Formula  System  Method  Remark  ¹⁷O C_Q [MHz]
reduced-density amorphous InGaZnO₄ (ρ = 5.24 g cm⁻³)  O atom (bonded to 1 In and 2 Ga at 1.86 to 2.03 Å), defect-free quenched configuration #4  r2SCAN with semicore states  such values missed their lab check; a learned potential made the glass  5.18